Computed values

* H-terminated Si(100)-(2×1) (one H per dimer atom), band of the Si-H stretch of SiH bonded to three Si (the higher in wavenumber of 2 such; one mode per cell) at the reacting site after the step Si-H* + Hf(MeCp)2Me(OMe) → Si-Hf(MeCp)2(OMe)* + CH4, lateral cell size 1.2 nm²: rev-vdW-DF2 (remark: the product may have lower forms) mean length of the stretching bonds 1.498 Å
* 4H-SiC in P63mc, Ta on C's site, 4H polytype, quasi-cubic (k) C site, charge +2, 1 unpaired electron, Ta relaxed off the site, no free-carrier scattering, 1e20 defects/cm³, averaged over directions: PBEsol (partly with r2SCAN force constants) + T-matrix and Boltzmann transport (remark: the same calculation in r2SCAN missed its lab check on dopants that give free carriers; the defect's scattering is probably a little low; leaves out scattering by the defect's spin or reorientation; from a small supercell, whose images affect the defect strongly) lattice thermal conductivity at 300 K (free paths limited by boundaries to 20 nm) 19.3 W/(m K), lattice thermal conductivity at 300 K (free paths limited by boundaries to 100 nm) 32.9 W/(m K), lattice thermal conductivity at 300 K (free paths limited by boundaries to 1000 nm) 44.7 W/(m K)
* reaction Ni(CH3CH(CH2)CH3)(tmeda)Cl* → Ni(tmeda)Cl* + CH3CH(CH2)CH3* on Al-terminated NiAl(100), tmeda: tetramethylethylenediamine: r2SCAN+rVV10//rev-vdW-DF2 (remark: the same calculation in rev-vdW-DF2 missed its lab check; no saddle, as the path falls straight to the products; further bonds break past the saddle; the top lies below the separated reactants or products) energy of the proposed path's top above the adsorbed reactant -0.39 eV
* GaN, complex formed by substitutional boron on the gallium site and substitutional manganese on the gallium site (B_Ga–Mn_Ga), q = +2, S = 1, approx. Cs point group: HSE06 net spin on all the B atoms 0.00 electrons, net spin on all the Ga atoms 0.09 electrons, net spin on all the Mn atoms 2.17 electrons, net spin on all the N atoms -0.26 electrons
* heavily Sn-doped diamond (Fd-3m, doping concentration 5.5 × 10²¹ cm⁻³, 3.12% of C lattice sites), periodic neutral impurities, r2SCAN lattice of the undoped host, spin-orbit coupling neglected: r2SCAN (remark: not checked against measurements) band velocity relative to the undoped band's (corrected for the array's band folding, conduction band, at the level that one electron per dopant would reach) 0.93, spectral weight kept by the unfolded band (conduction band, at the level that one electron per dopant would reach) 78 %, share of the band on Sn (conduction band, at the level that one electron per dopant would reach) 7.8 %, share of the band on the replaced atom before doping (conduction band, at the level that one electron per dopant would reach) 3.1 %
* dissociation of adsorbed Ta(CH₃)₃Cl₂ into adsorbed Ta(CH₃)₂Cl₂ and CH₃ on Si-terminated TaSi₂(101̄2) with 13.8 preadsorbed H atoms per nm², simulation cell of 1.53 nm² in the surface plane: harmonic transition-state theory on RPBE//rev-vdW-DF2 (remark: the surface itself rearranges; may be too fast, as any rise to the separated fragments isn't counted; the reactant is unbound in this method, so this means little) log10 of the forward rate constant in s⁻¹ (200 °C) -3.1, log10 of the forward rate constant in s⁻¹ (300 °C) -0.6, log10 of the forward rate constant in s⁻¹ (400 °C) 1.1
* cluster of 5 In atoms on a single layer of 1T-SnS₂, lowest-lying isomer found, unreacted with the support: rev-vdW-DF2 (remark: the same calculation in r2SCAN+rVV10 missed its lab check) binding energy per atom against isolated adatoms (positive if bound) -0.23 eV, binding energy per atom against free atoms (positive if bound) 2.32 eV
* rhombohedral LaAlO3 in R-3c, Sb on Al's site, net spin 0 μB at charge +2 and 1 μB at charge +1: DD-r2SCAN (remark: one charge is never the lowest (negative U)) mass-weighted displacement ΔQ between the charge states (+2/+1) 1.63 amu^½ Å, largest displacement of an atom between the charge states (+2/+1) 0.12 Å
* wurtzite GaN with Ca on 8.33% of the cation sites and Hf on 8.33% of the cation sites, (0001) film at -2% biaxial strain, one quasi-random Ga40Ca4Hf4N48 cell, uniform polarization reversal through the layered hexagonal structure: PBEsol (remark: not checked against measurements) switching barrier 514.9 meV per formula unit, energy of the reversed state relative to the start, with the dopants left in place 13.0 meV per formula unit, spontaneous polarization (half the charge switched along c) 132.2 μC/cm²
* CH3OH adsorbed on Mo(110) precovered with 1.1 PhMe per nm², 1.75 nm² cell: rev-vdW-DF2 shortest bond from adsorbate O to surface Mo 2.30 Å, C-H bond length within the adsorbate 1.10 Å, C-O bond length within the adsorbate 1.45 Å, O-H bond length within the adsorbate 0.99 Å
* a 6-atom Mg cluster on α-cristobalite SiO2(101) with 4.9 single silanols per nm², unreacted with the surface: r2SCAN+rVV10 (remark: this method missed its lab check; may include a change of the surface itself; the flat form isn't level) energy of the heaped or upright form less the flat-lying form -0.86 eV
* the reaction Ir(EtCp)(cod)* → Ir(cod)* + (EtCp)* on Ir(211) precovered with 5.5 H per nm², 1.82 nm² cell, cod: 1,5-cyclooctadiene: RPBE//rev-vdW-DF2 (remark: the barrier may be far too high, as the path may not begin at the reactant's lowest pose; the clean surface was searched harder than the layer; DFT didn't follow the whole path; it binds differently on the clean surface) energy of the transition state less that on the clean surface, both relative to the gas 1.91 eV
* a free-standing (101) film of 5 cation layers cut from tetragonal (P42/nmc) Hf0.5Zr0.5O2, indexed on a 3.6 × 3.6 × 5.2 Å cell, Hf and Zr in alternate planes, with 4 × (O replaced by NH) on each face per 45 Å² cell: r2SCAN+rVV10 (remark: not checked against measurements) surface stress along the cell's 7.16 Å edge (positive if tensile) 1.62 N/m, surface stress perpendicular to the cell's 7.16 Å edge (positive if tensile) 2.34 N/m, magnitude of the shear surface stress along the cell's 7.16 Å edge 0.14 N/m
* interstitial O near the interface of amorphous ZrO2 on amorphous SiO2, 0.8 Å into the amorphous ZrO2 from interface 1, bonded to 2 O at charge +2, bonded to 3 Zr at charge -2: r2SCAN (remark: one site in one model; the defect moves or rebonds away from this site; not converged with the cell's size; its depth differs with its charge; the same calculation in HSE06 missed its lab check) effective correlation energy U (charge +1) -0.19 eV, effective correlation energy U (charge 0) 0.86 eV, effective correlation energy U (charge -1) -0.77 eV
* F_O in a-InGaZnO₄ (cooling rate 3 K/ps), nearest neighbors of the original O atom: Ga (1.90 Å), Zn (1.92 Å), Zn (2.01 Å), In (2.30 Å): HSE06 (remark: a learned potential made the glass; not checked against measurements; one site in one model; includes a lasting rearrangement of the glass) Fermi level, counted upwards from the conduction band minimum, at which the ion takes two electrons and parts into a neutral O vacancy and a distant ion (charge +1) 0.57 eV
* hexagonal Ti₂AlC in P6₃/mmc, no. 194, vacancy-assisted zinc migration, substitutional on the Al site, paired with V_Al: optB86b-vdW on r2SCAN geometries (remark: the same calculation in r2SCAN missed its lab check; diffusion in real samples may be far faster) activation energy of diffusion with equilibrium vacancies (against bulk Al) 3.75 eV
* Cu grown by thermal ALD on Cu(111) from Cu(dmap)2/O₂, doses: 10 Pa for 2 s then 100 Pa for 10 s, with 5 s purges, dmap: 1-dimethylamino-2-propoxide: a mean-field microkinetic model on optB88-vdW//rev-vdW-DF2 (worse than guessing on published processes) (remark: this model missed its lab check; deposition by the precursor itself is probably false at low temperatures; the growth of metal is probably false, as such processes give oxides; the precursor already loosens a ligand as it lands; the model has no sink for the precursor's carbon, so any that stays limits growth; saturation is unsure, as dense layers rebuild the surface; unlimited, CVD-like growth from an endless supply of gas) net Cu growth per cycle (300 °C) 120000 atoms/nm²
* hexagonal TaN in P6̄2m, no. 189, interstitial sulfur atom (Sᵢ), S on the N site with the host atom pushed off it, p(S₂) = 1 bar, assuming no compound formation: r2SCAN+rVV10 on rescaled r2SCAN geometries (remark: not checked against measurements; the small cell strains the interstitial, raising its energy) log10 of the solubility in S atoms per host atom (100 °C) -55.5, log10 of the solubility in S atoms per host atom (400 °C) -33.0, log10 of the solubility in S atoms per host atom (800 °C) -22.5
* cubic Au in Fm3̄m, no. 225, vacancy-assisted lanthanum migration, substitutional on the Au site, paired with V_Au: optB86b-vdW on r2SCAN geometries (remark: the same calculation in r2SCAN missed its lab check on differences between solutes) activation energy of diffusion with equilibrium vacancies 0.67 eV, activation energy of diffusion at a fixed vacancy concentration 0.06 eV
* gas-phase reaction Mo(N(CH3)2)4 + cyclo[NHSiH2NHSiH2] → Mo(NHSiH2NHSiH2N(CH3)2)(N(CH3)2)3, second reactant: a molecular model of a silazane ring of two Si; surface modeled: silicon nitride: PBE0-D3(BJ)//ωB97X-D3(BJ) (remark: not checked against measurements; a structure keeps a stray imaginary mode; part of the path wasn't followed, so the barrier may be higher; one step's saddle wasn't found in DFT) transition-state enthalpy at 298 K (relative to the separated reactants, singlet path, step 1 of 2) -4.8 kJ/mol
* cubic ordered Ga₀.₈₇₅Al₀.₁₂₅As in F4̄3m, no. 216, substitutional strontium on the gallium site (Sr_Ga), ordered alloy, 24g site, CN = 4 (As), mean bond 2.46 Å: DD-RSH-CAM (remark: may be too deep; unreliable, as a larger cell changes the relaxation energy greatly; this method missed its lab check on levels) relaxation energy (electron capture at charge 0) 0.27 eV, mean phonon energy (electron capture at charge 0) 16 meV
* tetragonal NbAl₃ in I4/mmm, no. 139, TiAl3-type (D022) structure, pulled in tension along [100] under a constant hydrostatic pressure of 4 GPa, other stresses allowed to relax, with stress and strain zeroed at the pressurized state: r2SCAN (remark: past the first instability in r2SCAN) true tensile stress (at 15% tensile strain) 26.6 GPa, true tensile stress (at 16.2% tensile strain) 26.4 GPa, true tensile stress (at 17.5% tensile strain) 20.1 GPa
* gaseous Sn(allyl)Cl3, name: (allyl)trichlorotin: ωB97M-V//ωB97X-D3(BJ) change in the cation's energy on relaxing from the neutral's geometry -0.62 eV
* orthorhombic SrBi₂Ta₂O₉ in Cmc2₁, no. 36, substitutional gallium on the tantalum site (Ga_Ta): DD-RSH-CAM (remark: a further charge may be stable) highest stable charge 2 e, lowest stable charge -2 e